DFT results

HSE06 hybrid DFT run on Pd2 Pt1 Zn1 (space group P4/mmm, tetragonal) finished: theoretical band gap = 0.00 eV
EAM (force field) run on CuAl2-type Ta2Ni (space group I4/mcm), -2% biaxial strain in the (100) plane finished: lowest optical phonon at the zone centre (negative if imaginary) = 74.42 cm⁻¹